Simulation summary

At the PBEsol on r²SCAN geometries level, an extra Li atom in amorphous La2O3 (charge +1, mean over cells) (remark: not checked against measurements; a learned potential made the glass) shows a migration barrier over 10 Å from the lowest-energy site of 1.68 eV.